## Ca2Zn3Ga4Al (P-4m2, no. 115), point defect Zn(Ga)^0 (site 2 of 3), calculated in a cell of 40 atoms
DFT-LDA results
electronic density of states near the Fermi level (within about 0.4 eV): 0.300 states/eV per atom

## ZrTiPd6 (P63/mmc, no. 194)
EAM (force field) results
c44: 26.78 GPa
highest Γ-point phonon frequency of the simulation cell: 233.3 cm^-1
E_mix (ref. TiPd3 and ZrPd3, both P63/mmc): -7.393 meV atom⁻¹
Poisson's ratio from the Hill-averaged bulk and shear moduli: 0.401
polycrystalline longitudinal sound velocity: 4.406 km s⁻¹
polycrystalline shear wave velocity: 1.793 km s⁻¹

## Y5ZrN6 (C2/m, no. 12), point defect C(N) (site 1 of 2), on 1 of 18 sublattice sites
DFT-LDA results
electronic density of states near the Fermi level (within about 0.4 eV): 0.106 states/eV per atom

## V3CrAl5 (Imm2, no. 44)
DFT (PBEsol) results
cell volume per atom: 13.9 Å^3/atom

## BaMgAu (P-6m2, no. 187), point defect Sr(Ba), on 1 of 8 sublattice sites
PET-MAD-S 1.6 (machine-learned potential) results
substitutional energy: 0.08 eV

## cubic BaFeO3 (Pm-3m, no. 221), point defect As(Fe), on 1 of 7 sublattice sites
HSE06 hybrid DFT results
electronic density of states near the Fermi level (within about 0.4 eV): 0.076 states/eV per atom
spin polarization near the Fermi level: 81.76 %
total spin moment per cell: 25 μB

## CuAg3Ge4P4S4 (R3m, no. 160)
DFT (PBEsol) results
formation enthalpy: -0.13 eV per atom

## Mg3HgZn2Te6 (P3m1, no. 156), point defect V(Te)^0 (site 3 of 6), 36-site supercell, all Δμ = 0 relative to the elemental phases
r2SCAN meta-GGA results
defect formation energy: 3.69 eV

## Ba2Bi (I4/mmm, no. 139), point defect Pb(Bi), on 1 of 10 sublattice sites
r2SCAN meta-GGA results
cell length a: 5.340 Å
c-axis lattice parameter: 19.23 Å
average bond length at the dopant site (9 nearest neighbors): 3.722 Å
ΔV/V (per-atom volumes): 0.472 %

## GaAl7Sb8 (P1, no. 1), point defect V(Al)^0 (site 2 of 7), 48-site supercell, all Δμ = 0 relative to the elemental phases
DFT (PBEsol) results
remark: doubtful
defect formation energy: 2.52 eV

## Y3PdAg2 (P-3m1, no. 164)
r2SCAN meta-GGA results
cell length a: 5.060 Å
c-axis lattice parameter: 6.214 Å

## Y3Zn2Si4 (C2/m, no. 12), point defect Y(i)^0, 27-site supercell, all Δμ = 0 relative to the elemental phases
DFT (PBEsol) results
defect formation energy: 4.17 eV